DFT results

- tetragonal BaSrW2O8 [I-4m2, tetragonal]: N12 lowest ω_opt(Γ) (< 0 if imaginary) 57.18 1/cm
- hexagonal LaHI2 [P63/mmc, hexagonal]: optB88-vdW lowest ω_opt(Γ) (< 0 if imaginary) 15.47 1/cm
- orthorhombic Ba3La [Pmm2, orthorhombic]: DFT (PBEsol) lowest ω_opt(Γ) (< 0 if imaginary) 32.70 1/cm, electron-phonon coupling constant λ 1.035, electron mean free path (EMFP) at 300 K 1.967 nm
- TiSi [P4/mmm]: PET-OMAD-S (machine-learned potential) lowest ω_opt(Γ) (< 0 if imaginary) 252.5 1/cm
- monoclinic Be2Sn2P3Sb [C2, monoclinic]: DFT (PBEsol) lowest ω_opt(Γ) (< 0 if imaginary) 80.61 1/cm
- ScTaO4 [C2/c], on the lattice of LuTaO4: r2SCAN meta-GGA lowest ω_opt(Γ) (< 0 if imaginary) 79.68 1/cm, average high-frequency dielectric constant 4.849, n_∞ (orientational average) 2.202
- orthorhombic Zr3Sn [Cmcm, orthorhombic], keeping the Ti3Sn lattice: r2SCAN meta-GGA lowest ω_opt(Γ) (< 0 if imaginary) 95.50 1/cm
- trigonal AlSCl [P3m1, trigonal], +0.5% uniaxial deformation along [1-100]: PET-OMAD-S+D3(BJ) (machine-learned potential) lowest ω_opt(Γ) (< 0 if imaginary) 62.12 1/cm
- VPt [P4/mmm], +4.5% biaxial strain in the (100) plane, other dimensions held: HSE12s lowest ω_opt(Γ) (< 0 if imaginary) 132.2 1/cm
- orthorhombic La3YBi4 [Cmmm, orthorhombic], [100]–[001] shear strain: +4.5%: PET-OMat-S (machine-learned potential) lowest ω_opt(Γ) (< 0 if imaginary) 43.53 1/cm
- tetragonal MnFeAl2 [P4/mmm, tetragonal], +2% isotropic strain within the (100) plane: r2SCAN meta-GGA lowest ω_opt(Γ) (< 0 if imaginary) 180.0 1/cm
- Sc2ZrPdPt2 [C2/c], +2% biaxial strain in the (001) plane, other dimensions held: DFT (PBEsol) lowest ω_opt(Γ) (< 0 if imaginary) -53.77 1/cm
- SrInGe [C2/m]: SevenNet-0 (machine-learned potential) lowest ω_opt(Γ) (< 0 if imaginary) 47.68 1/cm
- cubic SnGe5N8 [F-43m, cubic], -1.6% isotropic strain within the (001) plane: DFT (PBEsol) lowest ω_opt(Γ) (< 0 if imaginary) 144.8 1/cm, isotropic average of the lattice thermal conductivity tensor at 300 K 33.20 W/m·K, κ_L (⊥ c, 300 K) 33.15 W/m·K, κ_L along the c axis at 300 K 33.31 W/m·K, mean κ_lat of the monoisotopic crystal at T = 300 K 34.99 W/m·K
- trigonal Pt3CuAl2 [P3m1, trigonal], +2.4% isotropic strain within the (0001) plane: PET-MAD-S 1.6 (machine-learned potential) lowest ω_opt(Γ) (< 0 if imaginary) 44.73 1/cm
- orthorhombic WAlO4 [Cmmm, orthorhombic], -4.5% strain along [001], no Poisson relaxation: HSE06 hybrid DFT lowest ω_opt(Γ) (< 0 if imaginary) 137.1 1/cm